Q: What does r2SCAN+rVV10 give for a surface Ti atom (bonded to 8 Si, and to N of the adsorbate; 0.1 Å below the adsorbate-free surface's top heavy atom) beside adsorbed atomic N on bare C54-TiSi2(001) (coverage 0.64 per nm²) (remark: the thin slab distorts; the surface is metastable, as it has a lower form)?
A: The shortest bond length Ti-Si is 2.54 Å, the longest bond length Ti-Si is 2.98 Å and the bond length Ti-N (to the adsorbate) is 2.48 Å.